{"compound": "delta-HfN", "system": "(001)-oriented surface, 9.1 Å thick", "method": "GGA-PBE", "surface energy [J/m2]": 1.53}
{"compound": "HfSiO4", "space_group": "P-42_1m, No. 113", "system": "(100)-oriented surface, 9.0 Å thick", "method": "WC", "remark": "doubtful: it includes the strain energy of another functional's geometry", "surface energy [J/m2]": 0.58}
{"compound": "LaPd2Sb2", "space_group": "P4/nmm, No. 129", "system": "(100)-oriented surface, 4.6 Å thick", "method": "PET-OMat-S (machine-learned potential)", "surface energy [J/m2]": 0.59}
{"compound": "LaNiSi", "space_group": "I4_1md, No. 109", "system": "(110)-oriented surface, 4.4 Å thick", "method": "r²SCAN", "surface energy [J/m2]": 1.19}
{"compound": "δ-TiN", "system": "(110)-oriented surface, 8.9 Å thick", "method": "r²SCAN", "remark": "doubtful: it includes the strain energy of another functional's geometry", "surface energy [J/m2]": 2.91}
{"compound": "β-AlNi", "system": "(110)-oriented surface, 22.5 Å thick", "method": "r²SCAN", "remark": "doubtful: it includes the strain energy of another functional's geometry", "surface energy [J/m2]": 1.77}
{"compound": "CoN", "space_group": "F-43m, No. 216", "system": "(110)-oriented surface, 7.5 Å thick", "method": "PW91", "remark": "doubtful: it includes the strain energy of another functional's geometry", "surface energy [J/m2]": 1.18}
{"compound": "Co2NiSi6", "space_group": "P-3m1, No. 164", "system": "(11-20)-oriented surface, 3.8 Å thick", "method": "LDA", "surface energy [J/m2]": 1.88}
{"compound": "face-centered cubic Ru", "system": "(111)-oriented surface, 4.4 Å thick", "method": "LDA", "remark": "doubtful: it includes the strain energy of another functional's geometry", "surface energy [J/m2]": 2.73}
{"compound": "InGaPSb", "space_group": "P3m1", "system": "(11-20) surface, 6.3 Å film", "method": "LDA", "remark": "doubtful: it includes the strain energy of another functional's geometry", "surface energy [J/m2]": 0.49}
{"compound": "L12 Sc3In", "system": "(111)-oriented surface, 5.2 Å thick", "method": "GGA-PBEsol", "surface energy [J/m2]": 1.28}
{"compound": "GeSiCSn", "space_group": "P3m1, No. 156", "system": "(11-20)-oriented surface, 7.5 Å thick", "method": "LDA", "remark": "doubtful: it includes the strain energy of another functional's geometry", "surface energy [J/m2]": 1.04}
{"compound": "Ga2AsSb", "space_group": "P3m1, No. 156", "system": "(11-20)-oriented surface, 8.3 Å thick", "method": "PET-OMAD-S (machine-learned potential)", "surface energy [J/m2]": 0.47}
{"compound": "phenacite-type Ge3N4", "system": "(0001)-oriented surface, 4.6 Å thick", "method": "MACE-MPA-0 (machine-learned potential)", "surface energy [J/m2]": 1.72}
{"compound": "SrAlSi", "space_group": "P-6m2, No. 187", "system": "(11-20)-oriented surface, 10.6 Å thick", "method": "r²SCAN+D4", "remark": "doubtful: it includes the strain energy of another functional's geometry", "surface energy [J/m2]": 1.05}
{"compound": "MgSiO3", "space_group": "C2/m, No. 12", "system": "(100)-oriented surface, 18.8 Å thick", "method": "revPBE", "remark": "doubtful: it includes the strain energy of another functional's geometry", "surface energy [J/m2]": -0.04}
{"compound": "Ga2AlP3", "space_group": "I-4m2, No. 119", "system": "(100)-oriented surface, 7.7 Å thick", "method": "r²SCAN", "remark": "doubtful: it includes the strain energy of another functional's geometry", "surface energy [J/m2]": 0.94}
{"compound": "ScZnAlO4", "space_group": "R3m, No. 160", "system": "(11-20)-oriented surface, 8.0 Å thick", "method": "PBE+U", "remark": "doubtful: it includes the strain energy of another functional's geometry", "surface energy [J/m2]": 1.07}
{"compound": "Mn2SiGe", "space_group": "P2_1, No. 4", "system": "(100)-oriented surface, 13.8 Å thick", "method": "LDA", "remark": "doubtful: it includes the strain energy of another functional's geometry", "surface energy [J/m2]": 2.18}
{"compound": "CuPt-ordered Ga2PAs", "system": "(11-20)-oriented surface, 9.8 Å thick", "method": "GGA-PBEsol", "surface energy [J/m2]": 0.77}
{"compound": "Hg2SSe", "space_group": "Pmc2_1, No. 26", "system": "(110)-oriented surface, 7.4 Å thick", "method": "PET-MAD-S 1.6 (machine-learned potential)", "surface energy [J/m2]": 0.18}
{"compound": "ZrTi2FeNi2", "space_group": "P21/m", "system": "(010) surface, 6.2 Å film", "method": "GGA-PBE", "remark": "doubtful: it includes the strain energy of another functional's geometry", "surface energy [J/m2]": 1.98}
{"compound": "SiO2", "space_group": "I-4", "system": "(110) surface, 6.2 Å film", "method": "BKS (force field)", "remark": "doubtful", "surface energy [J/m2]": 2.48, "experiment": "SiO2 (amorphous): mean surface energy = 0.259 J/m² (296 K, surface in air, HF solution calorimetry)"}
{"compound": "corundum-type In2O3", "system": "(0001)-oriented surface, 12.1 Å thick", "method": "r²SCAN", "surface energy [J/m2]": 1.36}
{"compound": "MgV2O6", "space_group": "C2/m, No. 12", "system": "(110)-oriented surface, 13.0 Å thick", "method": "GGA-PBE", "remark": "doubtful: it includes the strain energy of another functional's geometry", "surface energy [J/m2]": 0.48}
{"compound": "A-type Y2O3", "space_group": "P-3m1, No. 164", "system": "(11-20)-oriented surface, 7.3 Å thick", "method": "LDA", "surface energy [J/m2]": 1.77, "experiment": "Y2O3 (cubic, Ia-3): mean surface energy = 1.66 J/m² (surface enthalpy)"}
{"compound": "HfVSi4", "space_group": "Amm2", "system": "(010) surface, 7.1 Å film", "method": "PET-OMat-S (machine-learned potential)", "surface energy [J/m2]": 1.68}
{"compound": "wurtzite GaAs", "system": "(11-20)-oriented surface, 6.0 Å thick", "method": "bond-order (force field)", "surface energy [J/m2]": 1.08, "experiment": "GaAs (F-43m): surface energy = 0.87 J/m² ((110) face, fracture energy, fracture experiments)"}
{"compound": "CuBi2", "space_group": "I4/mcm, No. 140", "system": "(101)-oriented surface, 4.4 Å thick", "method": "GGA-PBEsol", "surface energy [J/m2]": 0.43}
{"compound": "Sn2SSe", "space_group": "Pmn21", "system": "(100) surface, 4.1 Å film", "method": "GGA-PBE", "surface energy [J/m2]": 0.20}
{"compound": "hcp Mg", "system": "(10-10)-oriented surface, 22.0 Å thick", "method": "PBE+D3(BJ)", "remark": "doubtful: it includes the strain energy of another functional's geometry", "surface energy [J/m2]": 0.83, "experiment": "Mg (P63/mmc): mean surface energy = 0.79 J/m²"}
{"compound": "SrSnP", "space_group": "P4/nmm", "system": "(100) surface, 4.3 Å film", "method": "GGA-PBEsol", "surface energy [J/m2]": 0.73}